With r2SCAN+rVV10, we obtain for the ZnGaAl$_{2}$(101) surface in P4/mmm a surface energy of 0.96 J/m2.
With DFT (r2SCAN), we obtain for the ZnBeS$_{2}$(010) surface in Cm a surface energy of 0.56 J/m2.